DFT results

We ran r2SCAN ΔSCF on r2SCAN+rVV10 geometries on a Cl atom (bonded to Ta; Cl-Ta 2.28 Å; one of 2 alike) of intact adsorbed TaCl5 on 0.25 ML O(fcc)/Ir(111)-(2×2) (coverage 0.98 × 10¹⁴ cm⁻²) (remark: not checked against measurements; at best metastable, as a reacted form is lower; a bond of the surface opens) and found that its core-level Cl 2p3/2 binding-energy shift (relative to Cl bonded to Ta in gaseous TaCl5, a mean over 5 such atoms, after adding the adsorbate-free surface's work function) is -2.08 eV, its initial-state part of the Cl 2p3/2 shift (relative to Cl bonded to Ta in gaseous TaCl5, a mean over 5 such atoms, after adding the adsorbate-free surface's work function) is -0.52 eV and its final-state (screening) part of the Cl 2p3/2 shift (relative to Cl bonded to Ta in gaseous TaCl5, a mean over 5 such atoms, after adding the adsorbate-free surface's work function) is -1.56 eV.
When a Cl atom (in Cl5W; bonded to W; Cl-W 2.27 Å; one of 2 alike) of reacted WCl6 (split into Cl5W (on Co and Si) and Cl (on Si)) on uncovered (111) face of CoSi$_{2}$ with a terminal silicon–cobalt–silicon trilayer (coverage 0.91 × 10¹⁴ cm⁻²) is calculated with PBEsol ΔSCF on r2SCAN+rVV10 geometries (remark: not checked against measurements; other products may be lower), the core-level Cl 2p3/2 binding-energy shift (relative to Cl bonded to W in gaseous WCl6, after adding the adsorbate-free surface's work function) is -2.35 eV.
We ran PBEsol ΔSCF on r2SCAN+rVV10 geometries on a Cl atom (bonded to Al, and to Hf of the surface) of intact adsorbed AlMeCl2 on hydroxylated (-111) surface of monoclinic HfO$_{2}$ with 2.3 terminal and 2.3 bridging OH groups per nm² (coverage 0.76 × 10¹⁴ cm⁻²) (remark: not checked against measurements; a bond of the surface opens) and found that its core-level Cl 2p3/2 binding-energy shift (relative to Cl bonded to Al in gaseous AlMeCl2) is -2.15 eV.
We ran PBEsol ΔSCF on r2SCAN+rVV10 geometries on a Cl atom (in Cl5Si2; bonded to Si; one of 5 alike) of the adsorbed product of the step O-H* + Si2Cl6 → O-Si(SiCl3)Cl2* + HCl (SiCl3 = trichlorosilyl) on hydroxylated (001) face of anatase-phase TiO$_{2}$ bearing 4.7 terminal OH groups per square nanometer (coverage 0.78 × 10¹⁴ cm⁻²) (remark: not checked against measurements; the real surface's full reconstruction is left out; the product may have lower forms) and found that its core-level Cl 2p3/2 binding-energy shift (relative to Cl bonded to Si in gaseous Si2Cl6) is -1.16 eV.
We ran PBEsol ΔSCF on r2SCAN+rVV10 geometries on a Cl atom (in Cl2OV; bonded to V; accepting an H bond from O; Cl-V 2.29 Å) of the adsorbed product of the step O-H* + VOCl3 → O-VOCl2* + HCl on (0001)-oriented α-Al$_{2}$O$_{3}$ with its surface hydroxylated to 15.3 bridging OH per nm² (coverage 0.73 × 10¹⁴ cm⁻²) (remark: not checked against measurements; the product may have lower forms) and found that its core-level Cl 2p3/2 binding-energy shift (relative to Cl bonded to V in gaseous VOCl3) is -4.05 eV.
We ran r2SCAN ΔSCF on r2SCAN+rVV10 geometries on a Cl atom (bonded to 3 Cu of the surface; one of 2 alike) of the adsorbed product of the step WCl4* → WCl3* + Cl* (earlier: WCl5 dissociates at its bond to Cl) on clean Cu(111) (coverage 1.14 × 10¹⁴ cm⁻²) (remark: not checked against measurements; the product may have lower forms) and found that its core-level Cl 2p3/2 binding-energy shift (relative to Cl bonded to H in gaseous HCl, after adding the adsorbate-free surface's work function) is -4.27 eV, its initial-state part of the Cl 2p3/2 shift (relative to Cl bonded to H in gaseous HCl, after adding the adsorbate-free surface's work function) is 0.08 eV and its final-state (screening) part of the Cl 2p3/2 shift (relative to Cl bonded to H in gaseous HCl, after adding the adsorbate-free surface's work function) is -4.35 eV.
We ran RPBE ΔSCF on r2SCAN+rVV10 geometries on a Cl atom (in C2H6ClSi; bonded to Si, and to Ti of the surface) of reacted SiMe2Cl2 (split into C2H6ClSi (on Ti) and Cl (on Ti)) on clean TiN(100) (coverage 0.86 × 10¹⁴ cm⁻²) (remark: not checked against measurements; other products may be lower) and found that its core-level Cl 2p3/2 binding-energy shift (relative to Cl bonded to Si in gaseous SiMe2Cl2, after adding the adsorbate-free surface's work function) is -3.60 eV.
We ran HSE06 ΔSCF on r2SCAN+rVV10 geometries on a Cl atom (bonded to Zr of the surface; accepting an H bond from O) of intact adsorbed Si(nPr)Cl3 on hydroxylated m-ZrO$_{2}$(-111) slab with 4.5 bridge-bonded OH per nm² of surface (coverage 0.75 × 10¹⁴ cm⁻²) (remark: not checked against measurements; partly dissociated, with a bond stretched by over 18%; at best metastable, as a reacted form is lower; a bond of the surface opens) and found that its core-level Cl 2p3/2 binding-energy shift (relative to Cl bonded to Si in gaseous Si(nPr)Cl3) is -2.97 eV.
We ran r2SCAN ΔSCF on r2SCAN+rVV10 geometries on a Cl atom (in Cl3Hf; bonded to Hf) of the adsorbed product of the step HfCl4 → HfCl3* + Cl* on bare Ta(110) (coverage 0.81 per nm²) (remark: not checked against measurements; the product may have lower forms; a charge-transfer final state, so the main line may lie higher) and found that its core-level Cl 2p3/2 binding-energy shift (relative to Cl bonded to Hf in gaseous HfCl4, after adding the adsorbate-free surface's work function) is -2.35 eV and its final-state (screening) part of the Cl 2p3/2 shift (relative to Cl bonded to Hf in gaseous HfCl4, after adding the adsorbate-free surface's work function) is -2.14 eV.
We ran r2SCAN ΔSCF on r2SCAN+rVV10 geometries on a Cl atom (in ClOV; bonded to V) of the adsorbed product of the step O-VOCl2* + H → O-VOCl* + HCl (earlier: VOCl3 binds at O-H and loses Cl as HCl) on α-cristobalite SiO$_{2}$(101) surface with 4.9 single silanol groups per nm² (coverage 0.61 × 10¹⁴ cm⁻²) (remark: not checked against measurements; the product may have lower forms) and found that its core-level Cl 2p3/2 binding-energy shift (relative to Cl bonded to V in gaseous VOCl3) is -1.78 eV, its initial-state part of the Cl 2p3/2 shift (relative to Cl bonded to V in gaseous VOCl3) is -1.40 eV and its final-state (screening) part of the Cl 2p3/2 shift (relative to Cl bonded to V in gaseous VOCl3) is -0.38 eV.